| Formula | Space group | System | Functional | Remark | net magnetization [μB per atom] |
|---|---|---|---|---|---|
| cubic Ba₂HfFeO₆ | Fm-3m, cubic | - | BEEF-vdW | - | 0.40 |
| rhombohedral Na₂MoBr₆ | R-3, rhombohedral | -3% uniaxial strain along [11-20] | DFT (r2SCAN) | - | 0.22 |
| tetragonal Mn₄Ru₂Al₃Ga₃ | I4/mmm, tetragonal | - | hybrid DFT (HSE06) | doubtful: it relaxed to a cell whose proportions differ from the given one's by over 8% | 1.29 |
| monoclinic NiCo₄Pd | P2/m, monoclinic | - | N12 | - | 1.22 |
| CsNaMoCl6 | P312 | +2.4% biaxial strain in the (0001) plane, other dimensions held | hybrid DFT (HSE06) | - | 0.22 |
| cubic NiIr₃ | Pm-3m, cubic | - | DFT (LDA) | doubtful | 0.29 |
| L10 MnPd | P4/mmm | -2.25% uniaxial strain along [110] | r²SCAN+SOC | - | 0.00 |
| CuF3 | C2/m | -2.4% biaxial strain in the (001) plane, other dimensions held | HSE06+D3(BJ) | - | 0.50 |